Computed values

formula	space group	system	experiment	method	remark	result
InGaS2	-	isolated sheet, biaxially strained in plane by -1%	-	HSE06	doubtful	E_vac − E_VBM 7.18 eV
KCdF3 (potassium cadmium trifluoride)	Pm-3m, No. 221	at the lattice parameters of KZnF3	-	WC	-	isotropic shear modulus μ (Hill approximation) 27.16 GPa; Young's modulus E in the Hill approximation 77.56 GPa; stiffness matrix element C11 341.9 GPa; stiffness matrix element C12 96.86 GPa; stiffness matrix element C44 2.37 GPa
HfZr3S8	Cmmm	-	-	HSE06	-	computed lowest direct band-gap energy E_dir 0.450 eV
ZrSSe	C2/m, No. 12	-0.75% [010] uniaxial strain	-	PBE+D3(BJ)	-	computed lowest direct band-gap energy E_dir 0.473 eV
Ag2GaAlO4	C2/m	-	-	SevenNet-l3i5 (machine-learned potential)	-	enthalpy of formation -1.50 eV atom⁻¹
β-brass (CuZn)	Pm-3m, No. 221	-	C44 = 82.4 GPa (single crystal), Poisson's ratio = 0.356 (298 K, adiabatic, Hill average of single-crystal elastic constants, ultrasonic)	GGA-PBE	-	stiffness matrix element C44 83.61 GPa; Drude ħω_p (rms average over x, y and z) 9.588 eV; orientation-averaged ρλ product 7.254 10⁻¹⁶ Ω m²; Voigt-Reuss-Hill Poisson ratio ν_VRH 0.370
Rb4V2O5	P2_1/c, No. 14	-	-	PBE+U	-	lattice parameter a 6.950 Å; lattice constant b 6.264 Å; cell parameter along the c axis 10.40 Å; β angle of the conventional unit cell 102.9 deg
InGaSe2	R3m, No. 160	-	-	LDA	-	enthalpy of formation -0.51 eV atom⁻¹
SiGe	I-4m2, No. 119	-	-	GGA-PBE	-	enthalpy of formation 0.32 eV atom⁻¹
Se5S	P1, No. 1	uniaxial [001] strain of +2%, laterally clamped	-	r2SCAN+D3(BJ)	-	conduction-band effective mass 0.27 m_0
CoPd	Pm-3m, No. 221	-	CoPd (phase not stated): saturation moment per atom = 1.16 μB	revPBE	-	magnetic moment per atom 1.15 Bohr magnetons per atom
Pb4Bi2O9	P-3m1, No. 164	at the lattice parameters of Pb4Nb2O9	-	SCAN	-	DOS within ~0.4 eV of E_F 0.100 states/eV per atom
BiAlO3	R32, No. 155	-	-	RPBE	-	computed lowest direct band-gap energy E_dir 1.356 eV
SnSi5C4Ge2	P3m1	-1.5% biaxial strain in the (10-10) plane	-	PBE+D3(BJ)	-	computed band-gap energy 0.00 eV
LiTiO2	P4/mmm, No. 123	-	-	CHGNet 0.3.0 (machine-learned potential)	-	isotropic shear modulus μ (Hill approximation) 54.33 GPa; Young's modulus E in the Hill approximation 145.4 GPa; stiffness matrix element C11 165.0 GPa; stiffness matrix element C12 119.3 GPa; stiffness matrix element C13 112.9 GPa; stiffness matrix element C33 421.2 GPa
fcc iridium	-	-	bulk modulus = 364 GPa	GFN1-xTB (tight binding)	-	incompressibility 214 GPa